formula  symmetry  system  theory  result
orthorhombic Rh1 Ta5  #65  ε_[100] = +2%, uniaxial  r²SCAN  longest Ta–X distance (X = first-shell neighbor) 3.342 angstrom; strain averaged over the two transverse directions -0.751 %
monoclinic C4 Ta1 W2 Zr1  #12  external pressure of 3 GPa  r²SCAN  longest Ta–X distance (X = first-shell neighbor) 2.277 angstrom; volumetric change -0.919 %
TaPtSe3Te  Cm  +2% biaxial strain in the (100) plane  r2SCAN+D3(BJ)  longest Ta–X distance (X = first-shell neighbor) 3.180 angstrom; strain along the (100) plane normal -1.981 %
monoclinic O6 Sn1 Ta2  #15  ε_[010] = +2%, uniaxial  HSE06  longest Ta–X distance (X = first-shell neighbor) 2.144 angstrom; strain averaged over the two transverse directions -0.670 %
Ta2NiAs  P21/m  -1% biaxial strain in the (100) plane  r²SCAN  longest Ta–X distance (X = first-shell neighbor) 3.070 angstrom; strain along the (100) plane normal 1.136 %
double perovskite LiLa2TaO6  -  external pressure of 6 GPa  HSE06  longest Ta–X distance (X = first-shell neighbor) 1.976 angstrom; volumetric change -5.196 %
monoclinic O8 P2 Rb1 Ta1  #12  ε_[001] = +1.5%, uniaxial  HSE06  longest Ta–X distance (X = first-shell neighbor) 1.965 angstrom
β-TaNO  -  external pressure of 10 GPa  HSE06  longest Ta–X distance (X = first-shell neighbor) 2.136 angstrom; volumetric change -3.091 %
monoclinic Al7 Nb2 Ni2 Ta1  #8  external pressure of 16 GPa  r²SCAN  longest Ta–X distance (X = first-shell neighbor) 2.782 angstrom; volumetric change -8.710 %
monoclinic S8 Sn1 Ta2 W1  #8  external pressure of 2 GPa  r2SCAN+D3(BJ)  longest Ta–X distance (X = first-shell neighbor) 2.487 angstrom; volumetric change -4.139 %
monoclinic Ta2 W5  #12  (001) plane strained biaxially by +1%  r²SCAN  longest Ta–X distance (X = first-shell neighbor) 3.229 angstrom; strain along the (001) plane normal -0.818 %
B-Ta2O5  #15  ε_[100] = -1.5%, uniaxial  HSE06  longest Ta–X distance (X = first-shell neighbor) 2.166 angstrom; strain averaged over the two transverse directions 0.421 %